First-principles data

r2SCAN+rVV10 gives Ca(ClO2)2 (space group Ccce, #68) (300 K) a median group velocity of heat-carrying phonons along the direction of highest thermal conductivity of 2.6 km/s and a median heat-carrier lifetime in the most thermally conductive direction of 4.4 ps.
r²SCAN gives V2Fe3Ge2 (space group R3m, #160) (300 K) a median free path of the heat carriers of 47 nm, a median group velocity of heat-carrying phonons of 3.6 km/s and a median phonon scattering time for heat-carrying modes of 12 ps.
r²SCAN gives Sc2In4O9 (space group P-3c1) (at 600 K) an a-axis phonon thermal conductivity κ_ph of 4.9 W/m·K, a lattice thermal conductivity κ_l in the b direction of 4.9 W/m·K and a κ_L along c of 4.9 W/m·K.
HSE06 predicts that Fe2(OH)3Cl (space group C2/m, #12) has a high-frequency relative permittivity of 2.99, a refractive index of 1.73, a birefringence of 0.037, a reflectance R (hν < E_g) of 0.071 and an electronic dipole polarizability of 9.79 Å³ per formula unit.